Computed values

LAK on r2SCAN geometries run on non-crystalline In–Ga–Zn oxide with [In]:[Ga]:[Zn] = 1:4:1, O atom (bonded to 1 Ga and 2 Zn; 3.62 Å from the defect) at interstitial H (charge -1; as H on metal; nearest metals In at 1.8 Å, Ga at 2.2 Å, Ga at 2.5 Å, Ga at 2.7 Å and In at 2.8 Å) (remark: such values missed their lab check; a learned potential made the glass; usually not the lowest form at this charge; includes a lasting rearrangement of the glass) finished: ¹⁷O NMR quadrupolar coupling parameter C_Q = 3.68 MHz
DFT (r2SCAN) run on a-In-Ga-O (cation ratio In:Ga = 1:2), O atom (bonded to 2 In and 1 Ga; 3.05 Å from the defect) at an O vacancy (charge +2; the missing O was bonded to 2 In and 1 Ga; nearest metals Ga at 2.0 Å, In at 2.1 Å, In at 2.5 Å, In at 3.0 Å and In at 3.2 Å) (remark: such values missed their lab check; a learned potential made the glass) finished: ¹⁷O NMR quadrupolar coupling parameter C_Q = 6.09 MHz, η (EFG) = 0.55